Computed values

ordered Sc<sub>0.5</sub>Al<sub>0.5</sub>N (R-3m, No. 166)
functional: rev-vdW-DF2
volume per atom: 9.9 A^3/atom

Cd3Zn3S5Se (Pmm2)
functional: DFT-PBEsol
volume per atom: 18.2 A^3/atom

FeRu (Pm-3m)
functional: MACE-MPA-0 (machine-learned potential)
volume per atom: 13.0 A^3/atom

ordered K<sub>0.5</sub>Li<sub>0.5</sub>HO (Pm, No. 6), -2% biaxial strain parallel to (100)
functional: SevenNet-l3i5 (machine-learned potential)
volume per atom: 13.0 A^3/atom

Na<sub>2</sub>SiBrI<sub>5</sub> (I4mm, No. 107)
functional: DFT (LDA)
volume per atom: 35.3 A^3/atom

BePbSTe (R3m, No. 160)
functional: PET-OMAD-S (machine-learned potential)
volume per atom: 22.4 A^3/atom

ScNbSn<sub>4</sub> (F222, No. 22)
functional: DFT-PBE
volume per atom: 22.3 A^3/atom

ordered HgS<sub>0.75</sub>Te<sub>0.25</sub> (I-42m, No. 121), Fmm2 configuration
functional: Stillinger-Weber (force field)
volume per atom: 27.0 A^3/atom

HfCrCN (P3m1, No. 156)
functional: DFT-PBEsol
volume per atom: 10.0 A^3/atom

Mo<sub>5</sub>B<sub>6</sub> (Cmmm, No. 65), +3% biaxial strain parallel to (010)
functional: DFT-PBEsol
volume per atom: 10.1 A^3/atom

V2CO (R-3m), +2% biaxial strain in the (0001) plane
functional: DFT-PBEsol
volume per atom: 9.3 A^3/atom

RuWO<sub>5</sub> (I4mm, No. 107)
functional: DFT-PBE
volume per atom: 17.2 A^3/atom